crystal & space group & case & functional & remark & result \\
\hline
the gas-phase ion-pair formation e⁻ + 2-C4F6 → CF3CCCF2⁺ + F⁻ + e⁻ & - & parent molecule: hexafluoro-2-butyne & PBE0-D3(BJ)//ωB97X-D3(BJ) & not checked against measurements & 0 K thermochemical limit for the reaction 10.14 eV \\
O vacancy in the near-interface region of crystalline monoclinic HfO$_2$(001) on amorphous SiO$_2$ & - & 2.2 Å into the amorphous SiO2 from interface 1, total charge 0, reaction: among the atoms of Si-Si + a free H atom, a step that breaks Si-Si and Si-O and forms Si-H & r²SCAN+rVV10 & one path at one site in one model; not checked against measurements & energy of the final state relative to the neutral site alone and a free H atom -1.43 eV \\
InGaZnO$_4$ (IGZO) & P2/m & Al-on-Zn substitution neighboring a Zn vacancy (AlZn–VZn), Ga and Zn ordered in rows, charge 0, spin 1/2, about C1 symmetry, nucleus: In with 6 O at 2.10 to 2.28 Å, 4.62 Å from the atom with the most spin & HSE06 hybrid DFT & this charge is never the stable one & C$_Q$(¹¹⁵In) 221 MHz; asymmetry parameter of the electric-field-gradient (EFG) tensor 0.72; N↑ − N↓ in the atom's Voronoi cell 0.000 electrons; local s-channel spin population (PAW-sphere projection) -0.001 electrons \\
ZnO, layered hexagonal, buckling suppressed by constraint, Mg dopant on 50% of cation sites & - & fully relaxed Zn$_{24}$Mg$_{24}$O$_{48}$ supercell, one special quasi-random structure & HSE06 on r²SCAN+rVV10 geometries & this method missed its lab check & calculated electronic band gap (counting any defect levels) 3.5 eV \\